Compound; Case; Theory; Remark; Result
(101)-oriented alpha-cristobalite SiO2 with 4.9 Q3 Si-OH surface sites per nm²; band of the O-H stretch of OH bonded to Si (one mode per cell) at the reacting site after the step Si-O-H* + HfCl4 → Si-O-HfCl3* + HCl (earlier: SiCl4 binds at O-H and loses Cl as HCl, then H2O replaces the grafted group's Cl with OH, releasing HCl (three times)), 1.6 nm² per periodic cell; GGA-PBEsol; the product may have lower forms; d_avg of the bonds involved in the stretching mode 0.969 angstrom
perovskite CaTiO3 with 1 La for Ca and 1 Sc for Ti in 8 formula units; one quasi-random cell, stress-free, space group P1, pseudocubic axes a ≤ b ≤ c, single domain at 0 K and fixed strain; r2SCAN+rVV10 with PBEsol's Born charges and ε∞; "this method missed its lab check; the perovskite cell's tilts and polarity may come from its cation order; a very soft mode makes the permittivity uncertain along one axis; functionals disagree on how polar it is; the cell is polar, so this may be a frozen ferroelectric's response; r2SCAN+rVV10 overestimates undoped CaTiO3's permittivity"; "lowest eigenvalue of ε(0) 133; second-largest principal static dielectric constant 177; static relative permittivity εr (maximum principal value) 650"
bare Pt(111); ordered monolayer of the thiol C6H5F9S (R-SH → RS* + ½ H2, R = 1H,1H,2H,2H-perfluorohexyl), 2.5 molecules per nm², 1 per cell; rev-vdW-DF2; "this kind of calculation missed its lab check; such changes were mostly too negative"; change in work function after coating (Δφ) -0.75 eV
alpha-GaN; (B(Ga)–Li(Ga)) defect complex, total magnetic moment 1 μB for q = +1 and 0 μB for q = 0, metastable configuration at q = 0; HSE; "the same atoms are lower as another defect; such values missed their lab check"; luminescence band width at 0 K for capture of an electron by the defect with charge +1 0.40 eV